Computed values

With GGA-PBE, we obtain for ScCo₆AsP₃ (space group P6̄m2) a mean atomic volume of 11.9 A^3/atom.
Calculations on Zr₂TiN₃ (space group C2/m) with PET-OMat-S (machine-learned potential) yield a mean atomic volume of 11.3 A^3/atom.